Computed values

With GGA-PBE, we obtain for SnMg4GeSi2N8 (space group P1, triclinic) (remark: doubtful: it includes the strain energy of another functional's geometry) an energy of mixing from Mg2GeSiN4 and Mg2SnSiN4 in the Pc structure of 1.223 meV/atom. With GGA-PBEsol, we obtain for the (010) facet of marcasite-type chromium diantimonide (6.8 Å thick film) a work function of 4.58 eV. With GGA-PBEsol, we obtain for a (110) thin film of NiPdMn2 (around 8 Å in thickness, indices relative to the ordered structure's axes) a work function of 4.63 eV. With optB86b-vdW, we obtain for a (11-20) thin film of GaIn2As3 (approx. thickness: 11 Å, orientation: {110} (parent cubic basis), substitution: Sb for outermost As) an electron affinity of 4.29 eV. With GGA-PBE, we obtain for LaYSb2 (space group R-3m) a volume of 32.4 Å³/atom. With SevenNet-0 (machine-learned potential), we obtain for the (001) facet of NaCl-type indium monotelluride (9.4 Å thick film) a surface energy of 0.10 J/m2. Calculations on a (111) thin film of chromium (thickness ≈ 11 Å, Co substituted for the outermost Cr) with r²SCAN (remark: doubtful) yield a density of states within about 0.2 eV of the Fermi level of 0.608 states/eV per atom, a spin polarisation near the Fermi level of -4.80 % and a largest spin moment on one atom of 2.309 μB. Calculations on the (110) facet of zincblende tin carbide (7.1 Å thick hydrogen-passivated film) with HSE06@PBE yield an ionization energy of 5.03 eV. With GGA-PBE, we obtain for a sheet of TiSn2S6 an electron affinity of 5.85 eV. With GGA-PBE, we obtain for a neutral vacancy on the As sublattice (V_As) (site 2 of 2) in aktashite (Hg3Cu6As4S12) (25-site supercell) (remark: doubtful) a net spin moment of the cell of 0.080 μB and a largest spin moment on one atom of 0.006 μB. Calculations on a nanosheet of Sn2SSe3 (space group P2_1/m, monoclinic) (N = 3 layers) with PBE0@PBE yield a calculated smallest direct gap of 2.228 eV. With GGA-PBEsol, we obtain for the (001) facet of Ta2HfC3 (space group I4/mmm, tetragonal) (13.5 Å thick film) a calculated band gap of 0.00 eV.